{"compound": "aqueous [Cu(HSO4)(H2O)5]⁺", "system": "octahedral, doublet, ligand bound by 1 sulfuryl O, protonated at sulfuryl O; ligand, in any protonation state: sulfate", "method": "B3LYP-D4/C-PCM with 12 explicit outer waters", "mean bond length from Cu to the ligand's sulfuryl O [Å]": 2.032, "mean Cu–O(H2O) bond length [Å]": 2.177, "H-bond count with outer waters (solute as donor)": 9, "n_HB accepted from outer-shell waters": 4}